Simulation summary

| compound | symmetry | theory | rate of change of the band gap with pressure [meV/GPa] | calculated V(dE_g/dV) [eV] | calculated slope of the minimum direct gap vs. ln(V/V0) [eV] | log-log slope of magnetic moment versus volume | bulk modulus (K) [GPa] |
|---|---|---|---|---|---|---|---|
| monoclinic MnTiS₄ | P2/m | r2SCAN+rVV10 | -87.5 | 2.63 | 2.73 | 0.22 | 30.1 |